Computed values

At the optB88-vdW level, MgGeNP in #156 (+1% strain applied along the [11-20] axis) shows a hole conductivity effective mass (directional harmonic mean) of 0.334 mₑ.
According to rSCAN, MgSnCTe in #160 has a D(E) averaged from about 0.2 eV below to about 0.2 eV above E<sub>F</sub> of 0.083 states/eV per atom.